* Sc6Hf4C8Bi [#11]: DFT (r2SCAN) theoretical band gap 0.00 eV
* Tl2ScGaSe4 [#10]: DFT (r2SCAN) B_0 35 GPa
* BiNbO4 [Cmc21]: hybrid DFT (HSE06) theoretical band gap 3.63 eV; vs experiment: BiNbO4 (phase not stated): band gap 2.6 eV
* Tl4TiS4 [#11]: hybrid DFT (HSE06) theoretical direct band gap 2.40 eV
* Na2NdPd2 [P4/mbm]: DFT (r2SCAN) (remark: 4f moments left out) largest atom-resolved magnetic moment 0.09 μ_B, magnetic polarization J 0.00 T, absolute value of the spin polarization at E_F 0.00 %, energy change from FM to the most stable non-FM ordering -7 meV per magnetic atom
* CoAlO3 [#12], (20-1) face, nonmagnetic calculation: DFT (r2SCAN) ionization energy 6.45 eV
* BaPbTe2 [#227]: DFT (r2SCAN) D_calc 6.31 g/cm3, E_compound − E_competing phases 32 meV/atom, E_coh 3.63 eV per atom
* Sr5Cr2O7 [Immm]: DFT (r2SCAN) E_f -2.73 eV per atom
* CaH3IO6 [R3]: r2SCAN+rVV10 B_0 45 GPa
* LaCu2O4 [#15], (111) face: r2SCAN+U+rVV10 ionization energy 5.09 eV
* TiTaMo4 [#65]: DFT (r2SCAN) D_calc 10.60 g/cm3, E_compound − E_competing phases -5 meV/atom, E_coh 6.03 eV per atom, total DOS at the Fermi energy 0.52 per eV per atom
* Cs3Ag3Sb2 [R-3m], (0001) surface: r2SCAN+rVV10 (remark: may be polar) surface formation energy 0.40 J m⁻²
* Na2AgAl13Te20 [#1], neutral Al vacancy (V_Al), under aluminum-rich conditions: DFT (r2SCAN) E_f 0.32 eV
* Hf3MoN6 [Ia-3]: DFT (r2SCAN) atomic volume 12.2 Å³/atom
* TiV2N3 [C2/m]: DFT (r2SCAN) largest atom-resolved magnetic moment 1.38 μ_B, magnetic polarization J 0.00 T, absolute value of the spin polarization at E_F 0.00 %
* CdSiTe3 [#136]: HSE06 with spin-orbit coupling Rashba contribution to the spin texture at the conduction band edge (HSE06) 0.00 %, valence-band-edge valley splitting calculated with HSE06 0.000 meV, offset of the smallest direct gap above the band gap from the HSE06 hybrid functional with spin-orbit interaction 0.03 eV